First-principles data

HISS predicts that NbVW [P$\bar{3}$m1] ([0001], [1$\bar{1}$00] shear strain component = +3.6%) (remark: doubtful: it relaxed to a cell whose proportions differ from the given one's by over 8%; without LO-TO splitting) has a top zone-centre optical mode of 298 cm-1.

PBEsol gives KBiTi2O6 [P4mm] (remark: without LO-TO splitting) a top zone-centre optical mode of 760 cm-1.

HSE06 predicts that SrAlO$_{3}$ [Pm$\bar{3}$m] ([110], [001] shear strain component = +3%) has a wavenumber of the lowest-lying optical phonon at the Brillouin zone centre (negative if imaginary) of 190.1 cm-1.

LDA gives La$_{2}$MgZnN [P4/mmm] (at p = 4.5 GPa) a wavenumber of the lowest-lying optical phonon at the Brillouin zone centre (negative if imaginary) of 47.29 cm-1.

PBEsol predicts that Cs$_{2}$ZrBr$_{6}$ (cesium zirconium bromide) [P$\bar{3}$m1] (remark: doubtful) has an electron effective mass m* of 1.76 m_e.

PBEsol predicts that TiTaAl$_{2}$ [P2/m] has a wavenumber of the lowest-lying optical phonon at the Brillouin zone centre (negative if imaginary) of 90.41 cm-1.

SevenNet-0+D3(BJ) (machine-learned potential) predicts that GaBiCl$_{6}$ [P312] has a bulk modulus B$_{0}$ of 12 GPa.

PET-MAD-S 1.6 (machine-learned potential) gives InAl$_{2}$N$_{3}$ [P$\bar{3}$m1] (at p = 6 GPa) a volume of 9.4 Å^3/atom.